Calculated properties

Crystal	Case	Functional	Remark	Result
pristine Co(0001)	ordered monolayer of the thiol C11H22S (R-SH → RS* + ½ H2, R = undec-10-enyl), Γ = 5.44 molecules nm⁻², 2/cell	optB88-vdW on rev-vdW-DF2 geometries	this kind of calculation missed its lab check; such changes were mostly too negative; noisy by about 0.05 eV	work function shift ΔΦ on coating -1.32 eV
pristine Ta(110)	ordered monolayer of the sulfonic acid C10H5F17O3S (R-SO3H → RSO3* + ½ H2, R = 1H,1H,2H,2H-perfluorodecyl), Γ = 2.61 molecules nm⁻², 1/cell	rev-vdW-DF2	this kind of calculation missed its lab check; such changes were mostly too negative	work function shift ΔΦ on coating -1.73 eV
pristine Au(111)	ordered monolayer of the phosphonic acid C12H24F3O3P (R-PO(OH)2 → RPO3H* + ½ H2, R = 12,12,12-trifluorododecyl), Γ = 3.92 molecules nm⁻², 2/cell	BEEF-vdW on rev-vdW-DF2 geometries	this kind of calculation missed its lab check; such changes were mostly too negative; without the herringbone reconstruction	work function shift ΔΦ on coating 0.72 eV
pristine Ru(0001)	ordered monolayer of the phosphonic acid C18H39O3P (R-PO(OH)2 → RPO3* + H2, R = octadecyl), Γ = 3.97 molecules nm⁻², 1/cell	r²SCAN+rVV10 on rev-vdW-DF2 geometries	this kind of calculation missed its lab check; such changes were mostly too negative	work function shift ΔΦ on coating -1.03 eV
pristine Ti(0001)	ordered monolayer of the thiol C12H26S (R-SH → RS* + ½ H2, R = dodecyl), Γ = 4.49 molecules nm⁻², 1/cell	r²SCAN+rVV10 on rev-vdW-DF2 geometries	this kind of calculation missed its lab check; r2SCAN+rVV10's magnetism here may be an artefact; such changes were mostly too negative; without spin, though the layer may be magnetic	work function shift ΔΦ on coating -2.17 eV
bare tetragonal SrTiO3(001), TiO2-ended	ordered monolayer of the carboxylic acid C5H10O2 (R-COOH → RCOO* + H*, R = butyl, H* on a surface anion), Γ = 4.95 molecules nm⁻², 3/cell	optB88-vdW on rev-vdW-DF2 geometries	this kind of calculation missed its lab check; such changes were mostly too negative	coating-induced work function change Δφ from the vacuum level shift under flat-band conditions -0.70 eV
pristine Ir(111)	ordered monolayer of the amine C4H11N (R-NH2 → RNH2*, R = butyl), Γ = 3.93 molecules nm⁻², 1/cell	r²SCAN+rVV10 on rev-vdW-DF2 geometries	this kind of calculation missed its lab check; such changes were mostly too negative	work function shift ΔΦ on coating -3.13 eV
bare ZrN(100)	ordered monolayer of the amine C8H19N (R-NH2 → RNH2*, R = octyl), 3.18 molecules per nm², 1 per cell	rev-vdW-DF2	this kind of calculation missed its lab check; such changes were mostly too negative; its size may be too small, as electrons can leak through the layer	work function shift ΔΦ on coating -1.03 eV
bare rutile GeO2(110)	ordered monolayer of the carboxylic acid C11H5F17O2 (R-COOH → RCOO* + H*, R = 1H,1H,2H,2H-perfluorodecyl, H* on a surface anion), 3.74 molecules per nm², 2 per cell	r²SCAN+rVV10 on rev-vdW-DF2 geometries	this kind of calculation missed its lab check; sensitive to the slab's thickness; such changes were mostly too negative	coating-induced work function change Δφ from the vacuum level shift under flat-band conditions -0.50 eV
pristine Ni(111)	ordered monolayer of the carboxylic acid C13H10O2 (R-COOH → RCOO* + ½ H2, R = biphenyl-4-yl), Γ = 3.21 molecules nm⁻², 1/cell	r²SCAN+rVV10 on rev-vdW-DF2 geometries	this kind of calculation missed its lab check; such changes were mostly too negative	work function shift ΔΦ on coating -1.23 eV
pristine W(110)	ordered monolayer of the phosphonic acid C6H2F5O3P (R-PO(OH)2 → RPO3H* + ½ H2, R = pentafluorophenyl), Γ = 3.54 molecules nm⁻², 2/cell	r²SCAN+rVV10 on rev-vdW-DF2 geometries	this kind of calculation missed its lab check; such changes were mostly too negative	work function shift ΔΦ on coating -1.40 eV
pristine Al(111)	ordered monolayer of the alcohol C4H10O (R-OH → RO* + ½ H2, R = butyl), Γ = 3.63 molecules nm⁻², 1/cell	optB88-vdW on rev-vdW-DF2 geometries	this kind of calculation missed its lab check; such changes were mostly too negative; noisy by about 0.05 eV; a thicker slab binds a little more weakly	work function shift ΔΦ on coating -1.41 eV
bare CoSi2(111), ending in a Si-Co-Si trilayer	ordered monolayer of the phosphonic acid C12H27O3P (R-PO(OH)2 → RPO3H* + ½ H2, R = dodecyl), Γ = 4.1 molecules nm⁻², 2/cell	rev-vdW-DF2	this kind of calculation missed its lab check; such changes were mostly too negative; a proton has passed between the heads, so the equation gives their average form; includes a rearrangement of the surface	work function shift ΔΦ on coating -3.07 eV
bare MgO(100) surface	ordered monolayer of the amine C6H7N (R-NH2 → RNH2*, R = phenyl), Γ = 3.79 molecules nm⁻², 2/cell	r²SCAN+rVV10 on rev-vdW-DF2 geometries	this kind of calculation missed its lab check; such changes were mostly too negative	coating-induced work function change Δφ from the vacuum level shift under flat-band conditions -0.54 eV
pristine Cu(100)	ordered monolayer of the thiol C7H8S (R-SH → RS* + ½ H2, R = benzyl), Γ = 3.94 molecules nm⁻², 2/cell	optB88-vdW on rev-vdW-DF2 geometries	this kind of calculation missed its lab check; without the metal adatoms that real thiolates bind; such changes were mostly too negative; noisy by about 0.05 eV	work function shift ΔΦ on coating -1.35 eV
pristine Ag(111)	ordered monolayer of the phosphonic acid C12H11O3P (R-PO(OH)2 → RPO3H* + ½ H2, R = biphenyl-4-yl), Γ = 3.47 molecules nm⁻², 1/cell	rev-vdW-DF2	this kind of calculation missed its lab check; such changes were mostly too negative	work function shift ΔΦ on coating -0.63 eV
adsorbate-free β-phase Ga2O3(010)	ordered monolayer of the alcohol C4H10O (R-OH → RO* + H*, R = butyl, H* on a surface anion), Γ = 2.91 molecules nm⁻², 2/cell	optB88-vdW on rev-vdW-DF2 geometries	this kind of calculation missed its lab check; such changes were mostly too negative	coating-induced work function change Δφ from the vacuum level shift under flat-band conditions -1.43 eV
bare WC(0001), ending in W	ordered monolayer of the amine C10H6F17N (R-NH2 → RNH2*, R = 1H,1H,2H,2H-perfluorodecyl), Γ = 2.28 molecules nm⁻², 1/cell	BEEF-vdW on rev-vdW-DF2 geometries	this kind of calculation missed its lab check; such changes were mostly too negative	work function shift ΔΦ on coating -0.86 eV
pristine Nb(110)	ordered monolayer of the carboxylic acid C5H10O2 (R-COOH → RCOO* + ½ H2, R = butyl), Γ = 3.72 molecules nm⁻², 2/cell	BEEF-vdW on rev-vdW-DF2 geometries	this kind of calculation missed its lab check; such changes were mostly too negative; a carboxylate has bent over, and binds through its carbon too	work function shift ΔΦ on coating -0.90 eV
bare Pd(111)	ordered monolayer of the carboxylic acid C19H38O2 (R-COOH → RCOO* + ½ H2, R = octadecyl), 4.36 molecules per nm², 2 per cell	r²SCAN+rVV10 on rev-vdW-DF2 geometries	this kind of calculation missed its lab check; r2SCAN+rVV10's magnetism here may be an artefact; such changes were mostly too negative	work function shift ΔΦ on coating -1.11 eV
hexagonal La2O3, clean (0001) surface	ordered monolayer of the carboxylic acid C13H26O2 (R-COOH → RCOO* + H*, R = dodecyl, H* on a surface anion), Γ = 3.74 molecules nm⁻², 2/cell	r²SCAN+rVV10 on rev-vdW-DF2 geometries	this kind of calculation missed its lab check; such changes were mostly too negative; includes a rearrangement of the surface	coating-induced work function change Δφ from the vacuum level shift under flat-band conditions -0.94 eV
bare α-Al2O3(1-102)	ordered monolayer of the carboxylic acid C7H6O2 (R-COOH → RCOO* + H*, R = phenyl, H* on a surface anion), 2.74 molecules per nm², 2 per cell	optB88-vdW on rev-vdW-DF2 geometries	this kind of calculation missed its lab check; such changes were mostly too negative	coating-induced work function change Δφ from the vacuum level shift under flat-band conditions -1.11 eV
pristine (10-10) surface of wurtzite ZnO	ordered monolayer of the carboxylic acid C3H6O2 (R-COOH → RCOO* + H*, R = ethyl, H* on a surface anion), Γ = 4.47 molecules nm⁻², 3/cell	BEEF-vdW on rev-vdW-DF2 geometries	this kind of calculation missed its lab check; such changes were mostly too negative	coating-induced work function change Δφ from the vacuum level shift under flat-band conditions -0.38 eV
clean TiO2 anatase (101)	ordered monolayer of the thiol C11H25NS (R-SH → RS* + H*, R = 11-aminoundecyl, H* on a surface anion), Γ = 5.17 molecules nm⁻², 2/cell	r²SCAN+rVV10 on rev-vdW-DF2 geometries	this kind of calculation missed its lab check; such changes were mostly too negative; protons moved, so the layer isn't quite the equation's product	coating-induced work function change Δφ from the vacuum level shift under flat-band conditions -1.19 eV
pristine Pt(111)	ordered monolayer of C6H6O (R-OH → RO* + ½ H2, R = phenyl), Γ = 5 molecules nm⁻², 2/cell	optB88-vdW on rev-vdW-DF2 geometries	this kind of calculation missed its lab check; such changes were mostly too negative; noisy by about 0.05 eV	work function shift ΔΦ on coating -1.65 eV
Ge(100)-(2×1), with one H on each dimer atom	ordered monolayer of the alkene C14H25F3 (Ge-H* + R-CH=CH2 → Ge-CH2CH2R*, R = 12,12,12-trifluorododecyl), 3.13 molecules per nm², 2 per cell	optB88-vdW on rev-vdW-DF2 geometries	this kind of calculation missed its lab check; such changes were mostly too negative	coating-induced work function change Δφ from the vacuum level shift under flat-band conditions 0.36 eV
α-quartz SiO2(0001) surface with a geminal silanol density of 9.7 nm⁻²	ordered monolayer of the aminosilane C11H19NSi (O-H* + R-SiMe2(NMe2) → O-SiMe2R* + HNMe2, R = benzyl), Γ = 3.25 molecules nm⁻², 2/cell	BEEF-vdW on rev-vdW-DF2 geometries	this kind of calculation missed its lab check; such changes were mostly too negative	coating-induced work function change Δφ from the vacuum level shift under flat-band conditions -1.09 eV
bare RuAl(110) surface	ordered monolayer of the phosphonic acid C11H25O4P (R-PO(OH)2 → RPO3H* + ½ H2, R = 11-hydroxyundecyl), Γ = 3.99 molecules nm⁻², 1/cell	rev-vdW-DF2	this kind of calculation missed its lab check; r2SCAN+rVV10's magnetism here may be an artefact; such changes were mostly too negative	work function shift ΔΦ on coating -0.83 eV
bare RuO2(110) surface	ordered monolayer of the thiol C18H38S (R-SH → RS* + H*, R = octadecyl, H* on a surface anion), Γ = 2.55 molecules nm⁻², 1/cell	BEEF-vdW on rev-vdW-DF2 geometries	this kind of calculation missed its lab check; r2SCAN+rVV10's magnetism here may be an artefact; such changes were mostly too negative; without spin, though the layer may be magnetic	work function shift ΔΦ on coating -0.67 eV
pristine Re(0001)	ordered monolayer of the phosphonic acid C4H11O3P (R-PO(OH)2 → RPO3H* + ½ H2, R = butyl), Γ = 3.81 molecules nm⁻², 1/cell	optB88-vdW on rev-vdW-DF2 geometries	this kind of calculation missed its lab check; such changes were mostly too negative; noisy by about 0.05 eV	work function shift ΔΦ on coating -2.47 eV
bare TiN(100) surface	ordered monolayer of the phosphonic acid C6H6F9O3P (R-PO(OH)2 → RPO3H* + ½ H2, R = 1H,1H,2H,2H-perfluorohexyl), Γ = 2.8 molecules nm⁻², 1/cell	r²SCAN+rVV10 on rev-vdW-DF2 geometries	this kind of calculation missed its lab check; such changes were mostly too negative	work function shift ΔΦ on coating 0.61 eV
bare monoclinic ZrO2(-111)	ordered monolayer of the phosphonic acid C6H2F5O3P (R-PO(OH)2 → RPO3H* + H*, R = pentafluorophenyl, H* on a surface anion), 2.25 molecules per nm², 1 per cell	rev-vdW-DF2	this kind of calculation missed its lab check; such changes were mostly too negative; protons moved, so the layer isn't quite the equation's product	coating-induced work function change Δφ from the vacuum level shift under flat-band conditions 0.14 eV